DFT results

According to r²SCAN, CuCrTi2 (P4/mmm) has a total magnetic moment per atom of 0.2 μB/atom.

According to r²SCAN, Rh5YSb2 (Immm) has an optical reflectivity R at 450 nm of 52 %, an optical reflectivity R at 550 nm of 63 %, an optical reflectivity R at 633 nm of 62 % and an optical reflectivity R at 650 nm of 61 %.

According to r²SCAN, IrHg2Rb2O6 (P-1) has an effective electron mass along a direction 5° from [010] of 3.0 m_0 and an electron mass 8° off the c-axis of 6.4 m_0.

According to HSE06, Ag2BaGeTeS3 (P1) has a calculated smallest direct band-gap energy Eg,dir of 1.31 eV, a calculated SOC-corrected band gap of 1.30 eV and a calculated smallest direct gap including spin–orbit coupling (SOC) of 1.30 eV.

At the r²SCAN+U+rVV10 level, MnNaRb2Br6 (Fm-3m) shows a formation enthalpy of -1.5 eV/atom.

According to r²SCAN shifted to the HSE06 gap, W2LaLiO8 (P-1) has a static refractive index n(0) of 2.04, a high-frequency dielectric constant of 4.15, an index of refraction n for 589 nm light of 2.08, a birefringence in the long-wavelength limit of 0.076, an optical birefringence at 589 nm of 0.085 and a Vd of 31.

According to r²SCAN, Fe3Si (Pm-3m) has a mean Bader charge on iron atoms of 0.13 e and a mean Bader charge on silicon atoms of -0.39 e.

According to r²SCAN, ScZr2Zn5 (I4/mmm) has a plasma energy ħω_p of 3.27 eV, a root-mean-square Fermi velocity of 3.88 ×10⁵ m/s, a product of resistivity and mean free path of 19.3 ×10⁻¹⁶ Ω m², a ħω_p,min of 2.51 eV, a maximum plasma energy ħω_p of 3.60 eV and a resistivity × MFP along the best axis of 16.7 ×10⁻¹⁶ Ω m².

According to r²SCAN, Ir2Cs3O6 (R-3) has a me* along c of 2.5 m_0.

At the r²SCAN shifted to the HSE06 gap + spin-orbit coupling level, LiH2SI (Pmma) shows an energy at which direct absorption first reaches 1 per micrometre of 4.84 eV, a calculated energy difference ΔE (absorption onset minus band gap) of 0.35 eV, an energy at which direct absorption first reaches 10 per micrometre of 5.09 eV, an optical absorption coefficient for vertical transitions at a wavelength of 589 nm of 0.00 per μm and an ideal solar cell efficiency η (thickness L = 0.5 μm, direct absorption) of 0.0 %.

At the r²SCAN level, Mg5WIr6 (Immm) shows a formation enthalpy of -0.4 eV/atom.

At the r²SCAN level, GaZn4Au3Sr2 (P-4m2) shows an optical absorption per unit volume of a small spherical particle in water between 400 and 700 nm of 20 μm²/μm³ and an optical absorption per unit volume of a small spherical particle in water between 700 and 1350 nm of 3.9 μm²/μm³.